I1 S1 Sc1 [Pmmn, No. 59] | HSE06, corrected for spin-orbit coupling | computed direct gap E_g^dir: 2.77 eV
C15 GdFe2 [Fd-3m, No. 227] | r2SCAN | volume per atom: 16.8 Å^3/atom